Calculated properties

[RPBE ΔSCF on r2SCAN+rVV10 geometries] adsorbate-free Mo (110) facet, surface Mo atom (bonded to 10 Mo, and to Mo of the adsorbate; level with the adsorbate-free surface's top heavy atom) beside intact adsorbed Mo(NMe2)4, 0.89 nm⁻² coverage (remark: its lab check passed, but had no case like this; partly dissociated, with a bond stretched by over 18%): Mo 3d5/2 core-level binding energy relative to EF (calibrated against one experimental peak) = 227.73 eV, XPS chemical shift of Mo 3d5/2 from the substrate component = -0.17 eV